amorphous In-Ga-Zn oxide (In:Ga:Zn = 3:1:2), O atom (bonded to 3 In; 3.38 Å from the defect) at interstitial H (charge +1; as a hydroxyl; nearest metals Ga at 2.4 Å, In at 2.6 Å, In at 2.6 Å, Zn at 2.7 Å and In at 2.8 Å) / HSE06 on r²SCAN geometries (remark: such values missed their lab check; a learned potential made the glass) / ¹⁷O quadrupole coupling constant (C_Q): 6.09 MHz
Si(001)-(2×1):H surface with SB steps of the rebonded type, bare only at the reaction site, reaction GeH4(g) → GeH3* + H* (dissociative adsorption) at two neighbouring rebonded atoms at a step's foot (bare Ge and bare Ge), in-plane supercell area 4.73 nm² / r²SCAN+rVV10 / ZPE correction to the activation barrier, relative to the adsorbed state: -0.03 eV / ZPE contribution to the saddle-point energy relative to the separated reactants: -0.02 eV / zero-point energy correction to the adsorption energy before reaction: 0.01 eV / ZPE contribution to the overall reaction energy, from the separated reactants to the product: 0.04 eV
Hf(NEtMe)4 adsorbed on bare W(110), 0.67 intact molecules per nm² / r²SCAN+rVV10 / d_min(C_ads-W_surf): 2.73 Å / d_min(N_ads-W_surf): 2.28 Å / d_min(H_ads-W_surf): 2.11 Å / largest Δd(Hf-N) on adsorption: 0.135 Å / largest Δd(C-N) on adsorption: 0.040 Å / largest Δd(C-H) on adsorption: 0.035 Å
elementary step cyclo[CH(O)CH₂CH₂CHCHCH₂CH₂CH]* → cyclo[CCH₂CH₂CH(O)CHCH₂CH₂CH]* + H* on the Rh(111) surface / optB88-vdW//rev-vdW-DF2 (remark: not checked against measurements) / reaction energy with each species adsorbed separately: -0.27 eV
head-to-tail 90° domain wall on the (011) plane in Pca21 Hf₀.₅Zr₀.₅O₂, a twin that exchanges b and c, by the operation (-a,c,b), cations ordered in planes that alternate along a / HSE06 on r²SCAN+rVV10 geometries (remark: not checked against measurements) / domain-wall energy: 534.1 mJ/m² / barrier for the whole wall to move one step, with oxygen staying in its cation tetrahedron: 120.0 mJ/m²
AlN(10-10), with one NH2 on each top Al and one H on each top N, after replacing 2.2 NH2 per nm² by Cl, 0.93 nm² cell / r²SCAN+rVV10 / mean atoms-in-molecules (AIM) charge by Bader partitioning for added Cl with Al coordination number 1: -0.83 e / average Cl–Al distance for added Cl with 1 bonded Al neighbours: 2.172 Å
tricarbonyl(1,3-cyclohexadiene)ruthenium adsorbed on Si(100)-(2×1), with one H on each dimer atom, 0.85 intact molecules per nm² / RPBE-D3//r²SCAN+rVV10 (remark: not checked against measurements) / binding energy to the surface (negative if bound): -0.46 eV
monoclinic InGaZnO₄ (IGZO) (P2/m, no. 10), Li substituting for Zn paired with N substituting for O (Li_Zn–N_O), Ga and Zn ordered in rows, charge +1, spin 1/2, on the O site with 2 Ga and 2 Zn at a mean 2.03 Å, about C1 symmetry, nucleus: N with 1 O at 1.35 Å and 2 Ga at 1.90 to 2.10 Å, part of the defect and with the most spin / r²SCAN on HSE06 geometries (remark: this charge is never the stable one) / e²Qq/h (¹⁴N): -4.65 MHz / atomic spin population (Voronoi partitioning): 0.505 electrons
Al₂O₃(0001) (α phase, clean surface), ordered monolayer of the amine C10H6F17N (R-NH2 → RNH2*, R = 1H,1H,2H,2H-perfluorodecyl) / optB88-vdW on rev-vdW-DF2 geometries (remark: this kind of calculation missed its lab check) / optimal packing density among 2.04, 2.56 and 3.41 (lowest energy per molecule): 2.04 molecules/nm²
elementary step SiCl₂I* + * → SiClI* + Cl* on TaSi₂(101̄2) with Si termination / harmonic transition-state theory on optB88-vdW//rev-vdW-DF2 (remark: the same calculation in rev-vdW-DF2 missed its lab check on barriers) / log10 k_fwd (s⁻¹) at 200 °C: 9.7 / log10 k_fwd (s⁻¹) at 300 °C: 10.2 / log10 k_fwd (s⁻¹) at 400 °C: 10.5 / log10(k_rev/s⁻¹) at 300 °C, per site at unit coverages: 9.7
a-InGaZnO (In:Ga:Zn = 1:1:2), interstitial H (charge 0; as H on metal; nearest metals Zn at 1.6 Å, Zn at 2.1 Å, Zn at 2.8 Å, Zn at 3.2 Å and In at 3.3 Å) / LAK on r²SCAN geometries (remark: not checked against measurements; a learned potential made the glass; the structure isn't a minimum in HSE06; this form is never the stable one in HSE06) / second-moment width √M_2 of the full In, Ga and H ESR hyperfine envelope: 13.5 mT / standard deviation of the full EPR spectrum due to In, Ga and H hyperfine splittings excluding the largest-contributing nucleus: 5.0 mT / spin participation number divided by the number of atoms in the cell (N ≈ 160): 0.047
gaseous FeCp(SiH3)(CO)2⁻, doublet, anion of: dicarbonyl(cyclopentadienyl)(silyl)iron / ωB97X-D3(BJ) / shortest centre–ligand Fe–C bond distance: 1.751 Å / longest Fe(center)–C(ligand) distance: 2.346 Å / Fe-Si internuclear distance: 2.240 Å / angle C-Fe-C: 98 deg / minimum C–Fe–Cp angle: 125 deg / maximum C–Fe–Cp angle: 129 deg
Zn at the Σ11 (113) symmetric tilt boundary about [11̄0] in fcc Ir, substituted for Ir, areal solute concentration 1.17 atoms/nm² / r2SCAN / min. Zn-Ir interatomic distance, d_min: 2.55 Å / Bader charge q_B of the Zn impurity: 0.67 e / dilation normal to the GB plane relative to the clean GB: -0.01 Å
tetragonal N5 Ta4 (I4/m, no. 87) / RPBE//rev-vdW-DF2 (remark: not checked against measurements) / Gibbs free energy of formation at 200 °C from solid Ta and N₂ gas at 1 bar (harmonic approximation): -0.644 eV atom⁻¹ / Gibbs free energy of formation at 300 °C from solid Ta and N₂ gas at 1 bar (harmonic approximation): -0.592 eV atom⁻¹ / Gibbs free energy of formation at 400 °C from solid Ta and N₂ gas at 1 bar (harmonic approximation): -0.541 eV atom⁻¹
monoclinic ordered In₀.₁₂₅Al₀.₈₇₅N (Cm, no. 8), Zr substituting for In (Zr_In), alloy with an ordered atomic arrangement / r2SCAN / number of unpaired electrons in the +1 charge state: 0.0 / number of unpaired electrons in the 0 charge state: 1
gas-phase dissociative electron attachment e⁻ + GaH2(NEtMe) → GaH(NEtMe) + H⁻ / ωB97M-V//ωB97X-D3(BJ) (remark: not checked against measurements) / 0 K thermochemical limit for the reaction: 2.71 eV
SrPtIn (Pnma), r2SCAN structure, axes b < a < c / HSE06 / ballistic conductance per unit area across the (111) plane: 0.462 ×10¹⁵ S/m²
zinc-blende BP (F-43m), Ta on B's site, neutral, 2 unpaired electrons, 1e20 defects/cm³ / r²SCAN + T-matrix and Boltzmann transport (remark: this method missed its lab check; leaves out scattering by the defect's spin or reorientation) / 300 K lattice thermal conductivity with phonon MFPs boundary-limited to 20 nm: 24.2 W/m-K / 300 K lattice thermal conductivity with phonon MFPs boundary-limited to 100 nm: 48.6 W/m-K / 300 K lattice thermal conductivity with phonon MFPs boundary-limited to 1000 nm: 71.4 W/m-K
a-WO₃ surface (4.1 OH nm⁻²) representing the native oxide of tungsten, inhibitor layer of butylphosphonic acid (bound by BuPO3H2 + OH* → PC4H10O3* + H2O), in-plane cell area 1.46 nm² / HSE06-D3(BJ)//r²SCAN+rVV10 (remark: r2SCAN+rVV10 missed its lab check on layers' densities and losses; one more molecule would fit; one patch of a glass that a learned potential made) / coverage-dependent reaction energy per added molecule (0.7 to 1.4 molecules per nm²): -1.28 eV / coverage-dependent reaction energy per added molecule (1.4 to 2 molecules per nm²): -0.73 eV
dried a-SiO₂ with strained, exposed Si atoms and 1.4 free OH groups per nm², N atom (bonded to 2 C and Hf; accepting an H bond from O) of intact adsorbed Hf(NEtMe)4, surface concentration Γ = 0.69 nm⁻² / r²SCAN ΔSCF on r²SCAN+rVV10 geometries (remark: not checked against measurements; one small patch, and a learned potential made the glass; the surface is metastable, as it has a lower form; at best metastable, as a reacted form is lower) / E_B(N 1s) − E_B(N 1s of N bonded to 2 C and one Hf in gaseous TEMAH): 0.72 eV / initial-state component of the N 1s XPS chemical shift relative to nitrogen bonded to 2 C and Hf in gaseous tetrakis(ethylmethylamido)hafnium: 1.48 eV / ΔBE_final-state(N 1s) relative to N bonded to 2 C and Hf in TEMAHf(g): -0.76 eV
near-interface N vacancy in SiO₂/GaN(11̄00), 0.6 Å deep in GaN from interface 2, site coordinated by 3 Ga and 1 Si / r2SCAN (remark: one site in one model; the defect moves or rebonds away from this site; includes a wider rearrangement of the stack; not converged with the cell's size; the same calculation in HSE06 missed its lab check) / Fermi level position above the GaN VBM where the stable charge state changes between +3 and +1: 0.72 eV
Fd-3m germanium host with indium impurities at 3.12% occupancy of the Ge site (1.4×10²¹ cm⁻³), periodic charge-neutral doping, pristine r2SCAN lattice constants, SOC not included, using the L-valley conduction band edge / LAK on r²SCAN geometries (remark: not checked against measurements) / zone-folding-corrected Fermi velocity ratio v_F(doped)/v_F(undoped band): 1 / Fermi-surface spectral weight of the unfolded band: 78 % / In-projected weight of the band at E_F: 8.1 % / host band weight on the substitution site before doping (at the Fermi surface): 3.1 %
gaseous CoI2⁺, quintet, cation of: cobalt diiodide / PBE0-D3(BJ)//ωB97X-D3(BJ) (remark: the triplet is spin-contaminated, so the true gap may differ much; a ground state's spin is unsure) / triplet–quintet electronic energy gap, E(triplet) − E(quintet): 0.12 eV
amorphous In-Ga-Zn oxide (In:Ga:Zn = 1:3:2), In atom (neighbours O at 2.13, 2.17, 2.28, 2.29 and 2.30 Å; nearest metal Ga at 3.08 Å; 1.85 Å from the defect) with the most spin in its sphere at an O vacancy (charge +1; the missing O was bonded to 2 In and 2 Zn; nearest metals In at 1.9 Å, In at 2.3 Å, Zn at 2.3 Å, Zn at 2.4 Å and Zn at 3.4 Å) / HSE06 on r²SCAN geometries (remark: not checked against measurements; a learned potential made the glass; this method's Ga and In couplings were 30 to 70% too small in two measured radicals; the isotropic part lacks core polarization; this form is never the stable one in HSE06) / A_iso(¹¹⁵In): 3942 MHz / principal ¹¹⁵In hyperfine coupling constant of least magnitude: 3878 MHz / intermediate-magnitude principal value of the ¹¹⁵In hyperfine tensor: 3879 MHz / largest-magnitude eigenvalue of the In-115 hyperfine matrix: 4069 MHz
the reactant complex of the gas-phase reaction Si(OCH3)3(CH2CH2CH3) + SiH3NHSiH3 → Si(OCH3)2(N(SiH3)2)(CH2CH2CH3) + CH3OH, singlet; second reactant: a molecular model of an imide bridge; surface modeled: silicon nitride / ωB97X-D3(BJ) / H–O distance (bond formed in the reaction): 2.05 Å / H-O MBO (bond formed on reaction): 0.00
Mg + Br system (two neutral atoms in free space), ΔE = E_pair − ΣE_atom, lowest electronic state identified / scalar-relativistic CCSD(T) (remark: not checked against measurements) / V(r = 2 Å): -1.718 eV / V(r = 2.2 Å): -2.533 eV
2×1-reconstructed Ge(100) with both atoms of each dimer terminated by one H apiece, reaction Ge-H* + SiH2Cl2 → Ge-Cl* + SiH3Cl, 1.28 nm² surface unit cell, gas-phase pressure of 10 Pa / transition-state theory on HSE06-D3(BJ)//r²SCAN+rVV10 (remark: r2SCAN+rVV10 missed its lab check on sticking probabilities) / common logarithm of the net per-site reaction rate in s⁻¹ at 150 °C, competition from other reactions ignored: -10.9 / common logarithm of the net per-site reaction rate in s⁻¹ at 250 °C, competition from other reactions ignored: -8.7 / common logarithm of the net per-site reaction rate in s⁻¹ at 350 °C, competition from other reactions ignored: -7.2 / common logarithm of the net per-site reaction rate in s⁻¹ at 450 °C, competition from other reactions ignored: -6.0
exchange reaction SiHCl₃(g) + SiH(CH₃)₃(g) → SiH₂Cl₂(g) + SiCl(CH₃)₃(g) / ωB97M-V//ωB97X-D3(BJ) (remark: not checked against measurements) / molar reaction enthalpy Δ_rH at T = 298 K: -21.1 kJ/mol / reaction free energy ΔG at 100 °C and 1 bar: -22.5 kJ/mol / reaction free energy ΔG at 200 °C and 1 bar: -22.9 kJ/mol / reaction free energy ΔG at 300 °C and 1 bar: -23.3 kJ/mol / reaction free energy ΔG at 400 °C and 1 bar: -23.7 kJ/mol
zinc-blende gallium phosphide (F4̄3m, no. 216), Ga vacancy (V_Ga), spin-3/2 center with charge 0 and near-T_d symmetry / DD-PBE0 on HSE06 geometries / combined contribution of all gallium atoms to the net spin magnetisation: 0.29 electrons / combined contribution of all phosphorus atoms to the net spin magnetisation: 2.71 electrons
isolated slab with 5 metal-atom layers built from bulk ferroelectric Pca21 HfO₂ in the (111) orientation, P along c, 1 F⁻ added to the P+ surface and 1 H⁺ to the P− surface per 45 Å² / r²SCAN+rVV10 (remark: not checked against measurements; sensitive to the arrangement of H; the k-mesh can miss a band edge) / χ (bulk CBM, P⁺ surface): 2.97 eV / χ (bulk CBM, P⁻ surface): 1.54 eV
ilmenite phase of PbSnO₃, under stress-free conditions / PBEsol (remark: not checked against measurements; the ilmenite-type cell's phonons weren't tested) / energy difference ΔE relative to the perovskite structure: -160.2 meV per formula unit
gaseous WF5(NHtBu)⁻, doublet, anion of: (tert-butylamido)pentafluorotungsten / ωB97X-D3(BJ) / zero-point energy correction: 4.064 eV